formula & case & functional & remark & average length of the bonds undergoing the stretching vibration [Å] & longitudinal interatomic force constant (Cartesian IFC) of the bond [eV/Å²] & participation of the named motion in the band [%] \\
\hline
amorphous SiO2 bearing 2.1 O-bound trimethylsilyl (TMS) groups and 2.1 OH per square nanometer & band of the symmetric Si-O stretch of OH bonded to Si (mixed with the bend of OH bonded to Si; one mode per cell), slab model with a cell area of 1.5 nm² & r²SCAN+rVV10 & one small patch, and a learned potential made the glass & 1.615 & 28.4 & 45 \\